DFT results

| formula | symmetry | system | method | remark | specific surface energy [J m-2] |
|---|---|---|---|---|---|
| Sn7Hf8O32N | Fmmm, orthorhombic | (111)-oriented surface | DFT (r2SCAN) | perhaps lowered by a distortion | 0.62 |
| Ba3IrC3N3 | P6_3/m, hexagonal | (11-20)-oriented surface | DFT (r2SCAN) | - | 0.53 |
| Lu2EuO4 | Pnma, orthorhombic | (100)-oriented surface | DFT (r2SCAN) | - | 1.17 |
| ScBaF5 | C2/c, monoclinic | (131)-oriented surface | DFT (r2SCAN) | - | 0.42 |
| La2NiMnO6 | P21/c | (10-1) surface | DFT (r2SCAN) | - | 1.46 |
| LaWN3 | R3c | (10-14) surface | DFT (r2SCAN) | - | 1.54 |
| Ni2TaGa | Fm-3m | (110) surface, no spin | r2SCAN+rVV10 | - | 2.40 |
| B1 scandium monoselenide | - | (001)-oriented surface | DFT (r2SCAN) | - | 0.44 |
| Cr4Al3Mg4LuS16 | P2/m, monoclinic | (10-2)-oriented surface | DFT (r2SCAN) | - | 1.03 |
| OsV3Ta2 | R-3m, rhombohedral | (20-25)-oriented surface | DFT (r2SCAN) | - | 3.53 |
| Bi2PtPd | P-3m1, trigonal | (11-20)-oriented surface | DFT (r2SCAN) | - | 0.72 |
| Mo2VTi2 | R-3m, rhombohedral | (01-18)-oriented surface | DFT (r2SCAN) | - | 2.45 |
| MgAg2SiS4 | Pc, monoclinic | (010)-oriented surface | DFT (r2SCAN) | - | 0.36 |
| CuIrB | Fdd2, orthorhombic | (101)-oriented surface | DFT (r2SCAN) | - | 1.85 |
| dimorphite (tetraarsenic trisulfide) | - | (201)-oriented surface | r2SCAN+rVV10 | - | 0.17 |
| Ta2W3 | I4/mmm | (110) surface | DFT (r2SCAN) | - | 3.18 |